monoclinic CuAl(11-2) on a trigonal SrZn<sub>2</sub>As<sub>2</sub>(10-11) substrate; r2SCAN+rVV10; shortest distance across: 2.39 Å; interface dipole: 0.721 eV